Calculated properties

compound & system & theory & remark & S$_{n}$(E = 194 eV) [eV Å²] & S$_{n}$(E = 582 eV) [eV Å²] & S$_{n}$(E = 1940 eV) [eV Å²] & S$_{n}$(E = 5819 eV) [eV Å²] \\
\hline
pair of neutral Lu and Re atoms in vacuum & stationary Re atom bombarded by Lu at the stated lab energy, classical treatment, repulsive wall only, lowest state found & scalar-relativistic r2SCAN & not checked against measurements & 477 & 983 & 2020 & 3620 \\